formula  space group  system  functional  remark  result
Al3ZnCa3Ge2  P-62m  neutral Zn antisite on the Ge site, supercell size: 27 atoms, reference: pure elements  LAK  doubtful: it includes the strain energy of another functional's geometry  formation enthalpy 0.83 eV
RuCo2Pt2Al5  Amm2  -  DFT (PBEsol)  -  computed electronic band gap 0.00 eV
EuHCl  P4/nmm  La substituting for Eu, 1 in 8  BEEF-vdW  doubtful: it includes the strain energy of another functional's geometry  substitution energy E_sub 1.09 eV
Sn3Zr5Si  P6_3/mcm  neutral Si antisite on the Sn site, supercell size: 36 atoms, reference: pure elements  rMS-RPBEl  doubtful: it includes the strain energy of another functional's geometry  formation enthalpy 0.10 eV
RhTiP  P-62m  (10-10) slab, film thickness 10.8 Å  HSE06 hybrid DFT  -  computed electronic band gap 0.00 eV
HfAuN  R-3m  (11-20) surface, 10.5 Å film  SevenNet-l3i5 (machine-learned potential)  -  E_surf 1.12 J/m²
In5N2As2Sb  Cm  neutral As monovacancy (site 2 of 2), supercell size: 30 atoms, reference: pure elements  DFT-LDA  doubtful: it includes the strain energy of another functional's geometry  formation enthalpy 1.04 eV
TiGe  Cmcm  (001) slab, film thickness 9.2 Å  vdW-DF2  -  density of states N(E) averaged over approximately E_F ± 0.2 eV 0.487 states/eV per atom